First-principles data

rhombohedral ordered Mg₀.₅Cd₀.₅Se₀.₅Te₀.₅ (No. 160) by evGW0@PBEsol => computed bandgap energy 1.94 eV